First-principles data

r²SCAN+rVV10 predicts that Hf$_2$O$_3$Se (P2$_1$/m, monoclinic) has a calculated band-gap energy of 3.06 eV.